First-principles data

Crystal & Theory & Remark & E_seg relative to the same defect in bulk NiSi (negative = bound) [eV] \\
\hline
diffusion of the pair of substitutional Sn and a vacancy on Si sites along the (110) twin boundary in MnP-type NiSi & r2SCAN & not checked against measurements & -1.08 \\